Q: What does DFT-HSE06 give for a near-interface Ga vacancy, SiO₂ on the polar faces of Al₀.₂₅Ga₀.₇₅N (0.8 Å into the Al0.25Ga0.75N from interface 1, the metal face, (0001), of Al0.25Ga0.75N against SiO2, at a site bonded to 3 N + 1 O) (remark: one site in one model; the defect moves or rebonds away from this site)?
A: The net spin magnetic moment in charge state +4 is 1 μ_B, the shortest distance between N atoms on opposite sides of the vacancy, charge state +4 is 1.09 angstrom and the maximum Hirshfeld spin moment on a single atom (N), charge state +4 is 0.76 μ_B.

Q: What does DFT-HSE06 give for interstitial O near the interface of nitrided SiO2 on Si(110) (0.4 Å into the amorphous SiO2 from interface 2, bonded to 2 Si at charge 0) (remark: one site in one model; the defect moves or rebonds away from this site)?
A: The net spin magnetic moment in charge state 0 is 0.00 μ_B, the shortest bond length of the O atom, to Si, charge state 0 is 1.613 angstrom and the IAO atomic charge of O for the defect in charge state 0 is -0.92 e.

Q: What does DFT-HSE06 give for HfSiO₄/Si(001) interface with a nearby oxygen vacancy (4.0 Å into the amorphous HfSiO4 from interface 1, the upper (001) face of Si against HfSiO4, at a site bonded to 2 Hf + 1 Si) (remark: one site in one model)?
A: The net spin magnetic moment in charge state +1 is 1 μ_B, the shortest distance between Hf atoms on opposite sides of the vacancy, charge state +1 is 3.03 angstrom and the maximum Hirshfeld spin moment on a single atom (Hf), charge state +1 is 0.47 μ_B.

Q: What does DFT-HSE06 give for a missing As atom near the Al₂O₃/GaAs(001) interface, As-terminated on the GaAs side (3.6 Å into the GaAs from interface 1, the upper As-terminated (001) face of GaAs against Al2O3, at a site bonded to 4 Ga) (remark: one site in one model; the defect moves or rebonds away from this site)?
A: The net spin magnetic moment in charge state +1 is 0.00 μ_B and the shortest distance between Ga atoms on opposite sides of the vacancy, charge state +1 is 2.74 angstrom.

Q: What does DFT-HSE06 give for substitutional nitrogen (N_O) with additional hydrogen near the a-Al₂O₃/a-In₃GaZn₂O₈ heterointerface (2.4 Å into the amorphous In3GaZn2O8 from interface 1) (remark: one site in one model)?
A: The net spin magnetic moment in charge state 0 is 0.00 μ_B.

Q: What does rev-vdW-DF2 on r2SCAN+rVV10 geometries give for one phosphorus atom on suspended monolayer 1H-WS₂ with a single top-side sulfur vacancy (at the transition state for passing through) (remark: bonds of the sheet break open; new bonds form within the sheet; a lower path may be missing)?
A: The net spin magnetic moment μ_s is 1 μ_B.

Q: What does DFT-HSE06 give for a Sb atom on the Si dangling-bond site, back-bonded to two Si and one O, near the HfO₂/Si(001) interface (0.6 Å into the Si from interface 2, the lower (001) face of Si against HfO2) (remark: one site in one model)?
A: The net spin magnetic moment in charge state -2 is 0.00 μ_B, the shortest bond length of the Sb atom, to Si, charge state -2 is 2.528 angstrom and the IAO atomic charge of Sb for the defect in charge state -2 is -0.24 e.

Q: What does DFT-HSE06 give for a Si dangling bond (backed by two N and one O) with the Si replaced by B, near the Si₂N₂O/Si(001) interface (3.4 Å into the amorphous Si2N2O from interface 2) (remark: one site in one model)?
A: The net spin magnetic moment in charge state 0 is 0.00 μ_B, the shortest bond length of the B atom, to O, charge state 0 is 1.418 angstrom and the IAO atomic charge of B for the defect in charge state 0 is 0.57 e.

Task: estimate the DFT-HSE06 result for W substituting for Hf near the a-HfO₂/a-SiO₂ interface (0.3 Å into the amorphous HfO2 from interface 2, at a site bonded to 7 O) (remark: one site in one model).
Answer: net spin magnetic moment in charge state 0 2 μ_B, shortest bond length of the W atom, to O, charge state 0 1.991 angstrom, IAO atomic charge of W for the defect in charge state 0 1.65 e and maximum Hirshfeld spin moment on a single atom (W), charge state 0 1.58 μ_B

Q: What does DFT-HSE06 give for N substituting for O near the a-HfO₂/a-InGaZn₄O₇ interface (2.8 Å into the amorphous HfO2 from interface 2, at a site bonded to 3 Hf + 1 Zn) (remark: one site in one model)?
A: The net spin magnetic moment in charge state +4 is 1 μ_B, the shortest bond length of the N atom, to O, charge state +4 is 1.265 angstrom, the IAO atomic charge of N for the defect in charge state +4 is 0.08 e and the maximum Hirshfeld spin moment on a single atom (N), charge state +4 is 0.48 μ_B.

Q: What does DFT-HSE06 give for a Si dangling bond (backed by two Si and one Ge, a centre of the Pb family) with added F near the interface of Si₀.₅Ge₀.₅(001)/SiO₂ interface with Si₀.₅Ge₀.₅ pseudomorphically strained to Si (0.9 Å into the Si0.5Ge0.5 from interface 1) (remark: one site in one model; the passivant doesn't stay bonded at the defect; the defect moves or rebonds away from this site; its rebonding leaves an atom further out short of a bond)?
A: The net spin magnetic moment in charge state -1 is 1 μ_B, the shortest bond length of the F atom, to Si, charge state -1 is 1.588 angstrom, the IAO atomic charge of F for the defect in charge state -1 is -0.54 e and the maximum Hirshfeld spin moment on a single atom (Si), charge state -1 is 0.53 μ_B.

Task: estimate the DFT-HSE06 result for an interstitial of Ti within the atomic layer of free-standing single-layer TiS₃ (remark: the same atoms are lower as another defect; the spin is unsure; such sites, shapes and spins missed their lab check).
Answer: M_tot (spin only, q = +1) 3 μ_B

Q: What does DFT-HSE06 give for O vacancy in the vicinity of the a-SiO₂/a-ZrO₂ interface (4.1 Å into the amorphous SiO2 from interface 2, at a site bonded to 2 Si) (remark: one site in one model)?
A: The net spin magnetic moment in charge state +1 is 1 μ_B, the shortest distance between Si atoms on opposite sides of the vacancy, charge state +1 is 4.14 angstrom and the maximum Hirshfeld spin moment on a single atom (Si), charge state +1 is 0.65 μ_B.

Q: What does DFT-HSE06 give for an O vacancy with added 2 H near the interface of nitrided SiO2 on the polar faces of 4H-SiC (0.6 Å into the amorphous SiO2 from interface 2, the C face, (000-1), of 4H-SiC against nitrided SiO2) (remark: one site in one model; the passivant doesn't stay bonded at the defect)?
A: The net spin magnetic moment in charge state +1 is 1 μ_B and the maximum Hirshfeld spin moment on a single atom (Si), charge state +1 is 0.10 μ_B.

Q: What does DFT-HSE06 give for the N_Si–H complex near the Si(001)/Si₃N₄ interface (4.3 Å into the Si from interface 1) (remark: one site in one model)?
A: The net spin magnetic moment in charge state +2 is 0.00 μ_B.

Q: What does DFT-HSE06 give for the near-interface indium dangling bond (backed by two arsenic atoms and one oxygen atom) in a stack of Al₂O₃ on indium-terminated InAs(001) (0.5 Å into the InAs from interface 2, the lower cation-terminated (001) face of InAs against Al2O3) (remark: one site in one model; a charge may be bound only by the small cell)?
A: The net spin magnetic moment in charge state -1 is 0.00 μ_B, the shortest bond length of the In atom, to O, charge state -1 is 2.263 angstrom and the IAO atomic charge of In for the defect in charge state -1 is 0.35 e.

Task: estimate the DFT-HSE06 result for an O vacancy with 2 N in place of 2 O beside it near the interface of orthorhombic Hf0.5Zr0.5O2(100) on amorphous Al2O3 (0.0 Å into the amorphous Al2O3 from interface 1) (remark: one site in one model; involves a charge at which two N have bonded as N2 or its anion).
Answer: net spin magnetic moment in charge state +5 1 μ_B and maximum Hirshfeld spin moment on a single atom (N), charge state +5 0.46 μ_B

Task: estimate the DFT-HSE06 result for O vacancy in the vicinity of the a-Al₂O₃/a-ZrO₂ interface (2.0 Å into the amorphous ZrO2 from interface 1, at a site bonded to 3 Zr) (remark: one site in one model).
Answer: net spin magnetic moment in charge state 0 0.00 μ_B and shortest distance between Zr atoms on opposite sides of the vacancy, charge state 0 3.18 angstrom

Task: estimate the DFT-HSE06 result for interstitial O near the interface of amorphous Al2O3 on amorphous InGa3Zn2O8 (2.4 Å into the amorphous Al2O3 from interface 1, bonded to 3 Al + 1 O at charge 0, bonded to 4 Al at charge -2) (remark: one site in one model).
Answer: net spin magnetic moment in charge state -2 0.00 μ_B, shortest bond length of the O atom, to Al, charge state -2 1.773 angstrom and IAO atomic charge of O for the defect in charge state -2 -0.87 e

Task: estimate the DFT-HSE06 result for Ni on Si's site near the interface of pseudomorphic Si0.75Ge0.25 on Si(001) (1.9 Å into the Si from interface 1, at a site bonded to 4 Si) (remark: one site in one model).
Answer: net spin magnetic moment in charge state 0 0.00 μ_B, shortest bond length of the Ni atom, to Si, charge state 0 2.225 angstrom and IAO atomic charge of Ni for the defect in charge state 0 0.39 e

Q: What does DFT-HSE06 give for As_Ga in free-standing monolayer GaSe (remark: such sites, shapes and spins missed their lab check)?
A: The M_tot (spin only, q = 0) is 0.0 μ_B, the minimum As–Se distance for defect charge 0 is 2.41 angstrom, the Bader partial charge on the As atom, cell charge 0 is 0.08 e, the M_tot (spin only, q = -1) is 1 μ_B, the minimum As–Ga distance for defect charge -1 is 2.42 angstrom and the Bader partial charge on the As atom, cell charge -1 is 0.00 e.

Q: What does DFT-HSE06 give for hydrogen at an interstitial site near the junction of orthorhombic-phase Hf₀.₅Zr₀.₅O₂(100) and amorphous SiO₂ (1.8 Å into the amorphous SiO2 from interface 1, bonded to 1 O at charge +1, bonded to 1 Si at charge -1) (remark: one site in one model)?
A: The net spin magnetic moment in charge state +1 is 0.00 μ_B, the shortest bond length of the H atom, to O, charge state +1 is 0.973 angstrom and the IAO atomic charge of H for the defect in charge state +1 is 0.41 e.

Task: estimate the DFT-HSE06 result for a Ge dangling bond (backed by two Ge and one Si) with added Cl near the interface of SiO2 on relaxed Si0.25Ge0.75(001) (0.5 Å into the Si0.25Ge0.75 from interface 2) (remark: one site in one model).
Answer: net spin magnetic moment in charge state 0 0.00 μ_B, shortest bond length of the Cl atom, to Ge, charge state 0 2.173 angstrom and IAO atomic charge of Cl for the defect in charge state 0 -0.29 e

Task: estimate the DFT-HSE06 result for a near-interface carbon interstitial in Al₂O₃/4H-SiC(0001) (0.5 Å into the amorphous Al2O3 from interface 2, the C face, (000-1), of 4H-SiC against Al2O3, bonded to 1 C + 3 Si at charge +2, bonded to 2 Al + 1 C + 1 Si at charge -4) (remark: one site in one model; involves a charge that breaks a bond of the interface's own).
Answer: net spin magnetic moment in charge state -2 0.00 μ_B, shortest bond length of the C atom, to O, charge state -2 1.325 angstrom and IAO atomic charge of C for the defect in charge state -2 0.13 e

Q: What does DFT-HSE06 give for the Pt_Si–H complex near the Si(001)/Si₄O₅N₂ interface (3.4 Å into the Si from interface 1) (remark: one site in one model)?
A: The net spin magnetic moment in charge state -1 is 0.00 μ_B.

Task: estimate the DFT-HSE06 result for N substituting for O near the a-Al₂O₃/a-InGaZn₄O₇ interface (0.3 Å into the amorphous Al2O3 from interface 1, at a site bonded to 1 Al + 1 Ga + 2 Zn) (remark: one site in one model).
Answer: net spin magnetic moment in charge state +1 0.00 μ_B, shortest bond length of the N atom, to O, charge state +1 1.528 angstrom and IAO atomic charge of N for the defect in charge state +1 -0.75 e

Q: What does DFT-HSE06 give for an O vacancy with 2 N in place of 2 O beside it near the interface of SiO2 on the polar faces of GaN (0.7 Å into the amorphous SiO2 from interface 1, the Ga face, (0001), of GaN against SiO2) (remark: one site in one model; involves a charge at which two N have bonded as N2 or its anion; its depth differs with its charge)?
A: The net spin magnetic moment in charge state +3 is 1 μ_B and the maximum Hirshfeld spin moment on a single atom (N), charge state +3 is 0.56 μ_B.

Q: What does DFT-HSE06 give for a near-interface interstitial O atom in the Al₂SiO₅-on-GaN(0001) stack (5.4 Å into the GaN from interface 2, the N face, (000-1), of GaN against Al2SiO5, bonded to 4 Ga at charge +2, bonded to 3 Ga at charge -2) (remark: one site in one model; the defect moves or rebonds away from this site)?
A: The net spin magnetic moment in charge state +2 is 2 μ_B, the shortest bond length of the O atom, to Ga, charge state +2 is 1.952 angstrom, the IAO atomic charge of O for the defect in charge state +2 is -0.70 e and the maximum Hirshfeld spin moment on a single atom (N), charge state +2 is 0.73 μ_B.

Q: What does DFT-HSE06 give for As substituting for Ga near the interface of HfO₂ on GaAs(110) (1.1 Å into the GaAs from interface 2, the lower (110) face of GaAs against HfO2, at a site bonded to 3 As + 1 O) (remark: one site in one model; the defect moves or rebonds away from this site)?
A: The net spin magnetic moment in charge state -4 is 0.00 μ_B, the nearest-neighbor distance of the As atom, to As, charge state -4 is 2.423 angstrom and the IAO atomic charge of As for the defect in charge state -4 is -0.17 e.

Q: What does DFT-HSE06 give for an N vacancy in the near-interface region of Si₃N₄ on polar-face Al₀.₂₅Ga₀.₇₅N (5.0 Å into the amorphous Si3N4 from interface 1, the metal face, (0001), of Al0.25Ga0.75N against Si3N4, at a site bonded to 3 Si) (remark: one site in one model)?
A: The net spin magnetic moment in charge state 0 is 1 μ_B, the shortest distance between Si atoms on opposite sides of the vacancy, charge state 0 is 2.29 angstrom and the maximum Hirshfeld spin moment on a single atom (Si), charge state 0 is 0.53 μ_B.

Task: estimate the DFT-HSE06 result for interstitial H near the interface of amorphous SiO2 on β-Ga2O3(010) (2.1 Å into the β-Ga2O3 from interface 2, bonded to 1 O at charge +1, bonded to 1 O at charge -1) (remark: one site in one model).
Answer: net spin magnetic moment in charge state +1 0.00 μ_B, shortest bond length of the H atom, to O, charge state +1 0.981 angstrom and IAO atomic charge of H for the defect in charge state +1 0.39 e

Q: What does HSE06-D3(BJ) on r2SCAN+rVV10 geometries give for one chlorine atom on suspended monolayer 1H-WS₂ with a single top-side sulfur vacancy (where it lands from below)?
A: The net spin magnetic moment μ_s is 1 μ_B and the computed Γ-point band gap (80-atom sheet supercell) is 1.46 eV.